With DFT (PBE), we obtain for orthorhombic AuCuSn8 (C222, No. 21) (under biaxial strain of +0.5% in the (001) plane) a longest center-to-vertex distance in the Au coordination polyhedron of 2.952 Å.

With rVV10, we obtain for In6AlP5As2 (R3m) (+3% biaxial strain in the (0001) plane) an atomic volume of 28.0 Å³/atom.

With PET-OMat-S (machine-learned potential), we obtain for NbRuAl2 (I-4m2) an atomic volume of 15.4 Å³/atom.

Calculations on Al3PAs2 (P3m1) (on the lattice of Ga3PAs2) with HSE06 hybrid DFT yield a calculated lowest direct bandgap of 3.113 eV.